Computed values

Formula, Case, Method, Quadrupole coupling constant of ⁶⁷Zn [MHz], net unpaired spin inside the atomic Voronoi polyhedron [electrons]
ZnO, "Zn monovacancy next to Sn on the Zn site (VZn–SnZn), charge +2, spin 1, about Cs symmetry, nucleus: Zn with 4 O at 1.97 to 1.98 Å, 3.55 Å from the atom with the most spin, mean of 2 alike", r2SCAN on HSE06 geometries, -0.85, 0.002